Computed values

compound  space group  theory  result
Ba2SrOsO6  I4/m, #87  HSE06  theoretical band gap 0.9 eV
Nb2VRu3  P4/mmm, #123  r²SCAN  quadrupole coupling size (V) 1.33 MHz; highest NQR line (V) 0.286 MHz